According to rev-vdW-DF2, Cd4 S5 Sn1 [I4/mmm, tetragonal] has a density of states N(E) averaged over approximately E_F ± 0.2 eV of 0.110 states/eV per atom.
According to HSEsol, LaZn2P2 [I4/mmm] (on the lattice of LaCu2P2) has a density of states N(E) averaged over approximately E_F ± 0.2 eV of 0.267 states/eV per atom.
At the DFT (PBEsol) level, Ge1 Si1 Ti1 [Imm2, orthorhombic] shows a density of states N(E) averaged over approximately E_F ± 0.2 eV of 0.504 states/eV per atom, a mean Fermi velocity ⟨v_F⟩ of 5.803 10⁵ m/s, an isotropically averaged Drude plasma energy of 5.968 eV and a direction-averaged ρλ of 9.405 10⁻¹⁶ Ω m².
At the N12 level, Ti3MoIr2 [Cmmm] shows a density of states N(E) averaged over approximately E_F ± 0.2 eV of 0.450 states/eV per atom.
At the vdW-DF-cx level, V2 W3 [R-3m, rhombohedral] shows a density of states N(E) averaged over approximately E_F ± 0.2 eV of 0.542 states/eV per atom.
At the hybrid DFT (HSE06) level, B4 Nb1 Ta2 Zr1 [Pmm2, orthorhombic] shows a density of states N(E) averaged over approximately E_F ± 0.2 eV of 0.196 states/eV per atom.
At the DFT-LDA level, Al1 Au4 [Cmmm, orthorhombic] shows a density of states N(E) averaged over approximately E_F ± 0.2 eV of 0.294 states/eV per atom.
According to DFT (PBEsol), SrFeIrP2 [I-4m2] has a density of states N(E) averaged over approximately E_F ± 0.2 eV of 0.446 states/eV per atom, a polycrystalline shear modulus in the Voigt-Reuss-Hill approximation of 54.78 GPa, a VRH Young's modulus of 139.1 GPa, a c11 of 239.8 GPa, a c12 of 90.47 GPa and a c13 of 58.30 GPa.
According to DFT (r2SCAN), Ti3CuAl2 [Pm] has a density of states N(E) averaged over approximately E_F ± 0.2 eV of 0.632 states/eV per atom, an isotropically averaged Drude plasma energy of 2.563 eV and a direction-averaged ρλ of 23.21 10⁻¹⁶ Ω m².
At the hybrid DFT (HSE06) level, Lu1 N4 Zr3 [Pm-3m, cubic] shows a density of states N(E) averaged over approximately E_F ± 0.2 eV of 0.203 states/eV per atom.
According to hybrid DFT (HSE06), bcc V (+1.5% uniaxial strain along [111]) (remark: doubtful: the average over energy may be far from the value at the Fermi level itself, and can even change the other way) has a density of states N(E) averaged over approximately E_F ± 0.2 eV of 1.327 states/eV per atom.
According to DFT (PBEsol), Ti2S2SeTe [P3m1] has a density of states N(E) averaged over approximately E_F ± 0.2 eV of 0.400 states/eV per atom.